DFT results

Compound, Case, Method, Remark, Activation barrier from the adsorbed reactant [eV]
Ir(100): cyclo[C(CH)CCCHCH(O)]* → cyclo[C(CH)CCCCH(O)]* + H*, -, r²SCAN+rVV10//rev-vdW-DF2, the same calculation in rev-vdW-DF2 missed its lab check, 0.93
the reaction RuCl2(CO)3* → RuCl2(CO)2* + CO* on Ru(0001) precovered with 3.9 Cl per nm², 1.02 nm² cell, optB88-vdW//rev-vdW-DF2, "the same calculation in rev-vdW-DF2 missed its lab check on clean surfaces' barriers; the layer rearranges into a higher form than its reference, and a lower one may exist; the saddle has no imaginary mode on a rigid slab", 0.23